First-principles data

crystal & system & theory & remark & reaction energy to the adsorbed products relative to the separated reactants (annealed surface) [eV] \\
\hline
bare a-HfO2 & reaction MoF6 → MoF5* + F*, 1.19 nm² cell & optB88-vdW//r2SCAN+rVV10 & not checked against measurements; one patch of a glass that a learned potential made & -3.18 \\